Sn2RhSc8 (space group Immm, no. 71) was studied in r²SCAN, where its net magnetization equals 0.48 μB/atom.
Within r2SCAN+rVV10, MnFr2Te2 (space group Ibam, no. 72) is found to have a shortest Mn–Te distance of 2.75 angstrom and a shortest Fr–Te distance of 3.85 angstrom.
NbFr2Cl6 (space group Fm-3m, no. 225) was studied in r2SCAN+rVV10 shifted to the HSE06 gap, where its direct optical absorption coefficient α at λ = 589 nm equals 0.00 per μm and its η_max of an ideal 0.5 μm thick solar cell (direct transitions only) equals 8.0 %.
Pt2Pd2Rh (space group C2/m, no. 12) was studied in r²SCAN, where its volume per atom equals 14.9 Å^3/atom.
Within r²SCAN, Al3Li4Ge3O12I sodalite is found to have a mean Bader charge on lithium atoms of 0.91 e, a mean Bader charge on aluminum atoms of 2.57 e, a mean Bader charge on germanium atoms of 2.50 e, a mean Bader charge on oxygen atoms of -1.50 e and a mean Bader charge on iodine atoms of -0.85 e.
Within r²SCAN, BiGa2Mg5 (space group I4/mcm, no. 140) is found to have an elastic shear modulus of 8.9 GPa, an elastic modulus (E) of 24.3 GPa, a Poisson coefficient of 0.37, a mass per unit volume of 4.36 g/cm3, a modulus of hydrostatic compression of 29.8 GPa and a universal anisotropy index A^U of 1.6.
VPdSe4 (space group Cm, no. 8) was studied in HSE, where its theoretical band gap equals 0.06 eV.
Tl2UGeTe4 (space group P2/m) was studied in HSE, where its theoretical direct gap Eg^dir equals 1.34 eV.